According to r2SCAN, a W2NiP3(100) slab [C2/m] (film thickness 6.1 Å) has an average nearest-neighbor distance ⟨d_NN⟩ of 2.338 Å, a film thickness t from the outermost nuclear positions of 4.761 Å and a shortest interatomic distance of 2.283 Å.

At the r2SCAN level, a W3RuIr2(101) slab [P4/mmm] (film thickness 10.7 Å) shows an average nearest-neighbor distance ⟨d_NN⟩ of 2.640 Å, a film thickness t from the outermost nuclear positions of 9.560 Å and a shortest interatomic distance of 2.545 Å.

According to r2SCAN, an In2AsSb(110) slab [I-42d] (film thickness 11.2 Å) has an average nearest-neighbor distance ⟨d_NN⟩ of 2.684 Å, a film thickness t from the outermost nuclear positions of 9.575 Å and a shortest interatomic distance of 2.607 Å.

According to r2SCAN, a Ca6Mg2N(111) slab [Fm-3m] (film thickness 17.7 Å) has an average nearest-neighbor distance ⟨d_NN⟩ of 2.686 Å, a film thickness t from the outermost nuclear positions of 14.63 Å and a shortest interatomic distance of 2.378 Å.